With r2SCAN meta-GGA, we obtain for Ta2Ni21B6 [Fm-3m] a plasma energy of 2.65 eV, an rms Fermi velocity ⟨v_F²⟩^(1/2) of 2.03 ×10⁵ m/s and a λ × ρ0 of 15.5 ×10⁻¹⁶ Ω m².
Calculations on La2MnNi9 [Cmmm, #65] with r2SCAN meta-GGA yield a plasma energy of 3.41 eV, an rms Fermi velocity ⟨v_F²⟩^(1/2) of 3.17 ×10⁵ m/s, a λ × ρ0 of 15.4 ×10⁻¹⁶ Ω m², a lowest Drude plasma frequency of 3.19 eV, a largest principal plasma frequency of 3.53 eV and an electrical resistivity times electron mean free path (ρ·λ) for transport along the best axis of 13.9 ×10⁻¹⁶ Ω m².
Calculations on YPd3 [P6_3/mmc, #194] with r2SCAN meta-GGA yield a plasma energy of 3.66 eV, an rms Fermi velocity ⟨v_F²⟩^(1/2) of 5.61 ×10⁵ m/s, a λ × ρ0 of 22.3 ×10⁻¹⁶ Ω m², a lowest Drude plasma frequency of 3.44 eV, a largest principal plasma frequency of 4.06 eV and an electrical resistivity times electron mean free path (ρ·λ) for transport along the best axis of 17.2 ×10⁻¹⁶ Ω m².
With r2SCAN meta-GGA, we obtain for Ti2TaPd [P4/mmm] a plasma energy of 5.25 eV, an rms Fermi velocity ⟨v_F²⟩^(1/2) of 4.62 ×10⁵ m/s, a λ × ρ0 of 8.61 ×10⁻¹⁶ Ω m², a lowest Drude plasma frequency of 3.77 eV, a largest principal plasma frequency of 5.85 eV and an electrical resistivity times electron mean free path (ρ·λ) for transport along the best axis of 7.13 ×10⁻¹⁶ Ω m².
With r2SCAN meta-GGA, we obtain for LiTa4O8 [Cm, #8] a plasma energy of 1.07 eV, an rms Fermi velocity ⟨v_F²⟩^(1/2) of 2.03 ×10⁵ m/s, a λ × ρ0 of 91.8 ×10⁻¹⁶ Ω m², a lowest Drude plasma frequency of 0.73 eV, a largest principal plasma frequency of 1.23 eV and an electrical resistivity times electron mean free path (ρ·λ) for transport along the best axis of 63.4 ×10⁻¹⁶ Ω m².
With r2SCAN meta-GGA, we obtain for Ag3GaBr2F6 [C2/m] a plasma energy of 1.04 eV, an rms Fermi velocity ⟨v_F²⟩^(1/2) of 1.58 ×10⁵ m/s, a λ × ρ0 of 77.7 ×10⁻¹⁶ Ω m², a lowest Drude plasma frequency of 0.38 eV, a largest principal plasma frequency of 1.41 eV and an electrical resistivity times electron mean free path (ρ·λ) for transport along the best axis of 44.1 ×10⁻¹⁶ Ω m².
With r2SCAN meta-GGA, we obtain for Sr2AuZn [P21/m] a plasma energy of 3.74 eV, an rms Fermi velocity ⟨v_F²⟩^(1/2) of 5.27 ×10⁵ m/s, a λ × ρ0 of 20.7 ×10⁻¹⁶ Ω m², a lowest Drude plasma frequency of 2.78 eV, a largest principal plasma frequency of 4.66 eV and an electrical resistivity times electron mean free path (ρ·λ) for transport along the best axis of 14.7 ×10⁻¹⁶ Ω m².
Calculations on CuAl [P-6m2] with r2SCAN meta-GGA yield a plasma energy of 6.16 eV, an rms Fermi velocity ⟨v_F²⟩^(1/2) of 9.65 ×10⁵ m/s, a λ × ρ0 of 13.7 ×10⁻¹⁶ Ω m², a lowest Drude plasma frequency of 6.10 eV, a largest principal plasma frequency of 6.30 eV and an electrical resistivity times electron mean free path (ρ·λ) for transport along the best axis of 12.7 ×10⁻¹⁶ Ω m².